Simulation summary

With HSE06 (partly with r2SCAN force constants) + T-matrix and Boltzmann transport, we obtain for substitutional cobalt on the boron site (Co_{B}) in cubic BAs (F-43m) (charge -1, 3 unpaired electrons, no free-carrier scattering) (remark: the same calculation in r2SCAN missed its lab check on dopants that give free carriers; leaves out scattering by the defect's spin or reorientation; from a small supercell, whose images affect the defect strongly) a threshold defect concentration (lowering the lattice thermal conductivity at 300 K by 10%) of 4e+17 cm⁻³ and a threshold defect concentration (lowering the lattice thermal conductivity at 300 K by 50%) of 4.6e+18 cm⁻³.